α-quartz silicon dioxide [P3₂21], H interstitial by HSE -> nearest-neighbour H–O distance, charge state +1 1.04 angstrom, nearest-neighbour H–Si distance, charge state -1 1.52 angstrom
gaseous RuMeF2⁺, quintet, cation of: difluoro(methyl)ruthenium by ωB97X-D3(BJ) (remark: a ground state's spin is unsure) -> Hirshfeld charge of the ruthenium atom 1.11 e, methyl ligand charge (Hirshfeld) 0.26 e, net charge on each F atom from Hirshfeld population analysis -0.18 e, unpaired spin population on ruthenium from Hirshfeld analysis 3.25, methyl Hirshfeld spin population 0.18, Hirshfeld spin density on each fluorine atom 0.28
low-density non-crystalline InGaZnO₄ (mass density 4.75 g/cm³), O atom (bonded to 1 In and 2 Zn; 3.31 Å from the defect) at an O vacancy (charge +2; the missing O was bonded to 1 In and 2 Zn; nearest metals In at 2.3 Å, Zn at 2.5 Å, Zn at 2.8 Å, Ga at 3.2 Å and Ga at 3.4 Å) by r²SCAN (remark: such values missed their lab check; a learned potential made the glass) -> C_Q(¹⁷O) 4.83 MHz, electric field gradient asymmetry parameter 0.78
interstitial F at the (111) twin boundary in NiSi with the MnP structure, area per solute atom of 1.14 nm² by r²SCAN (remark: not checked against measurements) -> energy of the solute at its most stable segregation site minus that at an interstitial site in bulk NiSi -1.56 eV
dititanium nitride [P4₂/mnm], vacancy-mediated Au diffusion, substituting for Ti, as a complex with a vacant Ti site by optB86b-vdW on r²SCAN geometries (remark: the same calculation in r2SCAN missed its lab check) -> diffusion activation energy at constant vacancy concentration 0.80 eV
HF₂⁻-induced rupture of the Ge–O linkage of GeH₃-OH in aqueous medium, with 3 extra explicit water molecules and 1 M etchant, via an associative route by ωB97M-V/C-PCM//B3LYP-D4 (remark: this method missed its lab check; no saddle was found, so a constrained structure stands in for it) -> ΔG‡(TS1) vs. separated reactants (Ge–F formation + H transfer, 25 °C) 64.6 kJ/mol, ΔG(isolated reactants → transition state 2) for cleavage of the Ge–O bond at 25 °C 39.3 kJ/mol
elementary step C₂H₅* → C₂H₄* + H* on Si-terminated MoSi₂(101̄1) (hexagonal phase) by RPBE//rev-vdW-DF2 (remark: not checked against measurements) -> reaction energy for separately adsorbed reactants and products 0.01 eV
aluminum adatom on free-standing single-layer 1T-HfSe₂ by r²SCAN+rVV10 + spin-orbit coupling (remark: such values missed their lab check) -> transition level ε(2+/+) measured from the VBM -0.20 eV, transition level ε(2+/+) measured down from the CBM 0.98 eV, (+2/+1) charge transition level relative to the vacuum level -5.91 eV
monolayer MoSSe (Se-Mo-S from bottom to top) on monolayer WSe₂ with AbA BcB stacking, site order bottom to top, uppercase = anion, coherently strained layers by HSE06-D3(BJ) on r²SCAN+rVV10 geometries (remark: not checked against measurements) -> electrostatic potential offset between vacuum plateaus (top minus bottom) -835.8 mV
an extra Ir atom in amorphous HfSiO4, Fermi level at mid-gap by PBEsol on r²SCAN geometries (remark: not checked against measurements; a learned potential made the glass) -> ground-state charge state 1 e
gaseous W(O)H2⁺, cation of: dihydridooxotungsten by ωB97M-V//ωB97X-D3(BJ) -> 2S+1 (ground state) 2
NH₃-assisted hydrolysis of the Si–Si bond in the silicon cluster model Si(SiH₃)₂(OH)-SiH₃ in aqueous solution, with 3 extra explicit water molecules and 1 M etchant, via an associative route by LC-ωPBE-D3(BJ)/SMD//B3LYP-D4 (remark: this method missed its lab check; the change with temperature is unreliable; rough, as its top isn't a saddle) -> decadic logarithm of the Eyring–Polanyi rate per bond in s⁻¹ at 80 °C with etchant at 1 mol dm⁻³ -2.5